Simulation summary

With r2SCAN, we obtain for a germanium-on-zirconium substitution complexed with a titanium-on-zirconium substitution (Ge_Zr–Ti_Zr) in monoclinic ZrO2 (P2_1/c, No. 14) (charge 0, atom: Ge with 6 O at 1.87 to 2.26 Å, part of the defect) a Ge Bader charge q (ground state) of 2.48 e.
Calculations on Ge on Si's site in NiSi (Pnma) (MnP type structure, 96-site supercell) with r2SCAN yield a net Bader charge of germanium of 0.23 e, a minimum Ge-Ni distance of 2.31 angstrom, a Ge coordination number (CN) of 6, a relaxation volume of 2.8 Å³, a minimum elastic dipole eigenvalue P_min of 3.0 eV and a middle eigenvalue of the elastic dipole Pij of 3.0 eV.
With r²SCAN on r²SCAN+rVV10 geometries, we obtain for a surface Ge atom (bonded to 3 Ge, and to Se of the adsorbate; 0.4 Å below the adsorbate-free surface's top heavy atom) beside reacted H2Se (split into HSe (on Ge) and H (on Ge)) on adsorbate-free Ge(100) with buckled Ge-Ge dimers in a p(2×2) arrangement (surface coverage 0.78 nm⁻²) (remark: other products may be lower) a ground-state QTAIM charge of Ge of 0.21 e and a Bader atomic charge q(Ge) in the core-hole final state, hole charge counted of -0.09 e.
With r2SCAN, we obtain for germanium diffusing by the vacancy mechanism in tetragonal WSi2 (I4/mmm, No. 139) (on the Si sublattice, in a pair with one Si vacancy) a Bader atomic charge of germanium in the transition-state configuration of -0.20 e, a m_Ge at the TS of 0 μ_B, a relaxation volume at the saddle point of 2.0 Å³, a minimum Ge-Si distance at the transition state of 2.60 angstrom and a minimum Ge-W distance at the transition state of 2.62 angstrom.
Calculations on an added Ge atom in Ni3Si (Pm-3m) (having taken the site of one Si, which it pushed off) with r2SCAN yield a net Bader charge of germanium of 0.24 e, a local magnetic moment on Ge of 0 μ_B, a relaxation volume of 22.6 Å³, a minimum Ge-Ni distance of 2.36 angstrom and a minimum Ge-Si distance of 2.54 angstrom.
Calculations on Ge_Hf in a-Hf41Si11N48 (site average) with r2SCAN (remark: a learned potential made the glass) yield a Ge Bader charge of 0.56 e, a Bader volume of Ge of 16.3 Å³, a magnetic moment of Ge of 0 μ_B and a distance between Ge and the closest atom of 1.93 angstrom.
With r2SCAN, we obtain for Ge migration by the vacancy mechanism in MoP (P-6m2) (on P's site, paired with a vacancy of P) a Bader atomic charge of germanium in the transition-state configuration of -0.38 e, a m_Ge at the TS of 0 μ_B, a relaxation volume at the saddle point of 0.0 Å³, a minimum Ge-Mo distance at the transition state of 2.51 angstrom and a minimum Ge-P distance at the transition state of 3.12 angstrom.
With r2SCAN, we obtain for an additional Ge atom in porous low-k organosilicate (SiCOH) containing two CH3 groups for every three Si (charge q = 0, average of all cells) (remark: the glass is a bond-switching model) a Bader charge of Ge at the start of migration of 1.25 e, a total spin magnetic moment at the initial NEB endpoint of 0.0 μ_B, a dNN(Ge) in the initial state of migration of 1.55 angstrom and a strain energy of the amorphous host at the initial state of the hop of 8.04 eV.